When AlH(CH$_{3}$)(ads) → AlH(ads) + CH$_{3}$(ads) on mixed-terminated (Al/Ir) IrAl(110) is calculated with harmonic transition-state theory on rev-vdW-DF2 (remark: this method missed its lab check on barriers; a bond is so stretched that an adsorbate may be little more than its pieces; the barrier may be far too high, as the path may not begin at the reactant's lowest pose; an earlier saddle may be higher), the log₁₀ of the forward rate constant k$_{f}$ (s⁻¹) at 200 °C is -3.4, the log₁₀ of the forward rate constant k$_{f}$ (s⁻¹) at 300 °C is -0.8 and the log₁₀ of the forward rate constant k$_{f}$ (s⁻¹) at 400 °C is 1.0.